Simulation summary

Sr3LaB24 [Cmmm, #65] by DFT (r2SCAN) -> interband ε2 (3 eV) 5.5, interband ε2 (5 eV) 7.7
LaMg2Ni [Cmcm] by DFT (r2SCAN) -> mean Bader charge (La) 1.01 e, mean Bader charge (Mg) 0.98 e, mean Bader charge (Ni) -2.89 e
C26H26Cl4P2W [P-1, #2] by r2SCAN+rVV10 -> band centre from the valence band top (filled shells, Cl 3p) -3.25 eV
TlAg2CrCl8 [P2/m] by r2SCAN+U+rVV10 shifted to the HSE06 gap -> computed onset above band gap 0.46 eV, onset of direct absorption at 10 per μm 2.21 eV, direct absorption at 589 nm 5.3 per μm, efficiency of an ideal solar cell 0.5 μm thick by direct absorption 20.2 %
KZnUN3 [P2_1/m, #11] by DFT (r2SCAN) -> mean Bader charge (K) 0.82 e, mean Bader charge (Zn) 1.01 e, mean Bader charge (U) 2.50 e, mean Bader charge (N) -1.44 e
CaGaGe3 [P2_1/m, #11] by DFT (r2SCAN) -> elastic constant (C44) 57.7 GPa, elastic constant (C55) 33.5 GPa, elastic constant (C66) 32.5 GPa, elastic constant (C15) 3.3 GPa, elastic constant (C25) 3.2 GPa, elastic constant (C35) -0.8 GPa
KMo2S4 [P2] by DFT (r2SCAN) -> electron mass (along a) 0.81 m_e, electron mass (along b) 1.1 m_e, electron mass (along c) 15 m_e
Y2HfIr2In3 [Amm2, #38] by DFT (r2SCAN) -> reflectance (450 nm) 50 %, reflectance (550 nm) 56 %, reflectance (633 nm) 57 %, reflectance (650 nm) 57 %
BaNi4In6 [I-42m, #121] by DFT (r2SCAN) -> unscreened plasma energy of free electrons 1.53 eV, least unscreened plasma energy over polarisations 1.37 eV, lowest plasmon 11.69 eV, sunlight absorbed by an opaque piece 42 %, daylight through a 10 nm film 17 %, width of hyperbolic range 0.00 eV
Nb2C [Pnma, #62] by DFT (r2SCAN) -> elastic constant (C44) 81.7 GPa, elastic constant (C55) 141 GPa, elastic constant (C66) 123 GPa
C18H15Cl3PSb [P-1, #2] by r2SCAN+rVV10 -> hole mass (at 14° from [1−11]) 2.9 m_e, hole mass (at 16° from [111]) 3.3 m_e, hole mass (at 8° from [10−1]) 11 m_e
Zn2P2S6 [C2/m, #12] by r2SCAN+rVV10 -> formation energy -0.53 eV/atom
Sr3Pt2Sn2 [Pbcm, #57] by DFT (r2SCAN) -> states at the Fermi level 0.36 per eV per atom
SrCrN2 [P21/c] by DFT (r2SCAN) -> volume 14.8 Å³/atom
YNi6Si4 [P-6m2, #187] by DFT (r2SCAN) -> elastic constant (C11) 287 GPa, elastic constant (C12) 148 GPa, elastic constant (C13) 125 GPa, elastic constant (C33) 307 GPa, elastic constant (C44) 88.4 GPa
Cs2AuHgCl [P4/nmm, #129] by hybrid DFT (HSE06) -> computed least direct gap 0.77 eV, computed band gap with spin-orbit coupling 0.22 eV, computed least direct gap with spin-orbit coupling 0.72 eV